Calculated properties

Q: What does DFT-r2SCAN give for the (11-20) surface of Zr4AlC2Sb (P-6m2) (6.7 Å film)?
A: The ⟨dNN⟩ is 2.341 Å, the film thickness (nucleus to nucleus) is 5.805 Å and the min. internuclear distance is 2.148 Å.

Q: What does DFT-r2SCAN give for a (11-20)-oriented surface of AgAuMgSr (R3m, no. 160) (9.4 Å slab)?
A: The ⟨dNN⟩ is 2.852 Å, the film thickness (nucleus to nucleus) is 7.027 Å and the min. internuclear distance is 2.666 Å.

Task: estimate the DFT-r2SCAN result for a (10-11)-oriented surface of Cr6Ge6Sc (P6/mmm, no. 191) (11.5 Å slab) (remark: doubtful: the cells may be in different spin or electronic states, so their differences needn't come from the stated change).
Answer: ⟨dNN⟩ 2.471 Å, film thickness (nucleus to nucleus) 10.49 Å and min. internuclear distance 2.277 Å

Task: estimate the DFT-r2SCAN result for a (10-11)-oriented surface of Co6Nb2Ta5 (R-3m, no. 166) (4.2 Å slab).
Answer: ⟨dNN⟩ 2.498 Å, film thickness (nucleus to nucleus) 3.481 Å and min. internuclear distance 2.406 Å

Q: What does DFT-r2SCAN give for a (11-20)-oriented surface of Cu3Sn (P63/mmc, no. 194) (11.0 Å slab)?
A: The ⟨dNN⟩ is 2.517 Å, the film thickness (nucleus to nucleus) is 9.894 Å and the min. internuclear distance is 2.405 Å.

Q: What does DFT-PBEsol give for the (101) surface of Co2CuAl3 (P4/mmm) (8.1 Å film)?
A: The ⟨dNN⟩ is 2.423 Å, the film thickness (nucleus to nucleus) is 7.016 Å and the min. internuclear distance is 2.345 Å.

Q: What does DFT-r2SCAN give for a (100)-oriented surface of Al4Ge2La2Ni (I4/mmm, no. 139) (8.5 Å slab)?
A: The ⟨dNN⟩ is 2.651 Å, the film thickness (nucleus to nucleus) is 6.681 Å and the min. internuclear distance is 2.325 Å.

Task: estimate the DFT-r2SCAN result for the (001) surface of Zr6N2O (Pnnm) (19.5 Å film).
Answer: ⟨dNN⟩ 2.230 Å, film thickness (nucleus to nucleus) 17.99 Å and min. internuclear distance 2.070 Å

Q: What does DFT-PBEsol give for a (110)-oriented surface of CoSn4 (Ccce, no. 68) (8.2 Å slab)?
A: The ⟨dNN⟩ is 2.541 Å, the film thickness (nucleus to nucleus) is 7.189 Å and the min. internuclear distance is 2.508 Å.

Q: What does DFT-r2SCAN give for a (110)-oriented surface of CuNi2Ru2 (I4/mmm, no. 139) (5.5 Å slab)?
A: The ⟨dNN⟩ is 2.465 Å, the film thickness (nucleus to nucleus) is 3.616 Å and the min. internuclear distance is 2.429 Å.

Task: estimate the DFT-r2SCAN result for a (110)-oriented surface of In3Sr4Zn (P4/mmm, no. 123) (13.9 Å slab).
Answer: ⟨dNN⟩ 3.391 Å, film thickness (nucleus to nucleus) 11.67 Å and min. internuclear distance 3.202 Å

Task: estimate the HSE06+D3 result for a nanosheet of SnSe2 (tin diselenide) (R-3m, no. 166) (5-layer-thick film).
Answer: ⟨dNN⟩ 2.699 Å, thickness between the outermost atoms 29.15 Å and mean spacing of neighbouring layers 6.506 Å

Task: estimate the DFT-r2SCAN result for a (001)-oriented surface of Ag2Au5In3 (C2/c, no. 15) (7.7 Å slab).
Answer: ⟨dNN⟩ 2.771 Å, film thickness (nucleus to nucleus) 6.412 Å and min. internuclear distance 2.682 Å

Q: What does DFT-r2SCAN give for the (100) surface of LaAuZn2In (I-4m2) (4.4 Å film)?
A: The ⟨dNN⟩ is 2.745 Å, the film thickness (nucleus to nucleus) is 3.054 Å and the min. internuclear distance is 2.569 Å.

Task: estimate the DFT-PBEsol result for a (11-20) slab of AuGeLa (film thickness ~9 Å, plane indexed on the ordered lattice, Cd replacing the outermost Au atoms).
Answer: ⟨dNN⟩ 2.767 Å, thickness between the outermost atoms 7.425 Å and nearest-neighbour separation between a substitutional atom and the host film 2.655 Å

Q: What does DFT-r2SCAN give for a (001)-oriented surface of IrPdSr4 (C2/c, no. 15) (9.6 Å slab)?
A: The ⟨dNN⟩ is 2.905 Å, the film thickness (nucleus to nucleus) is 8.694 Å and the min. internuclear distance is 2.534 Å.

Q: What does DFT-r2SCAN give for a (0001)-oriented surface of MoPd3Pt3 (P63/m, no. 176) (11.2 Å slab)?
A: The ⟨dNN⟩ is 2.701 Å, the film thickness (nucleus to nucleus) is 9.155 Å and the min. internuclear distance is 2.592 Å.

Task: estimate the DFT-r2SCAN result for a (10-10)-oriented surface of SiTi2 (P-62m, no. 189) (17.7 Å slab).
Answer: ⟨dNN⟩ 2.568 Å, film thickness (nucleus to nucleus) 16.20 Å and min. internuclear distance 2.478 Å

Q: What does DFT-r2SCAN give for a (100)-oriented surface of CuIn3La (I4mm, no. 107) (9.0 Å slab)?
A: The ⟨dNN⟩ is 2.766 Å, the film thickness (nucleus to nucleus) is 7.274 Å and the min. internuclear distance is 2.532 Å.

Task: estimate the DFT-r2SCAN result for a (101)-oriented surface of FeTa4Zn (P4/mcc, no. 124) (3.9 Å slab).
Answer: ⟨dNN⟩ 2.436 Å, film thickness (nucleus to nucleus) 3.074 Å and min. internuclear distance 2.227 Å

Task: estimate the DFT-r2SCAN result for a (110)-oriented surface of CTe2Y4 (C2/m, no. 12) (10.9 Å slab).
Answer: ⟨dNN⟩ 2.589 Å, film thickness (nucleus to nucleus) 9.983 Å and min. internuclear distance 2.205 Å

Q: What does DFT-PBEsol give for a (11-20) slab of Mo2C (dimolybdenum carbide) (ca. 10 Å thick, outermost molybdenum exchanged for tungsten)?
A: The ⟨dNN⟩ is 2.066 Å, the thickness between the outermost atoms is 9.003 Å and the nearest-neighbour separation between a substitutional atom and the host film is 1.994 Å.

Q: What does DFT-r2SCAN give for a (001)-oriented surface of GeMgY (I4/mmm, no. 139) (22.7 Å slab)?
A: The ⟨dNN⟩ is 2.954 Å, the film thickness (nucleus to nucleus) is 20.29 Å and the min. internuclear distance is 2.928 Å.

Q: What does DFT-r2SCAN give for a (100)-oriented surface of Ag2LaSi2 (I4/mmm, no. 139) (8.5 Å slab)?
A: The ⟨dNN⟩ is 2.601 Å, the film thickness (nucleus to nucleus) is 6.552 Å and the min. internuclear distance is 2.301 Å.